First-principles data

Crystal; Symmetry; Functional; Remark; Energy of mixing ΔE_mix (reference states: Hf3Zr3GeSi2 and Nb3Zr3GeSi2, both in space group P-62m) [meV/atom]
Zr3Nb2HfGeSi2; Amm2; r²SCAN; doubtful: the cell and its end members may not have kept one structure; -11.34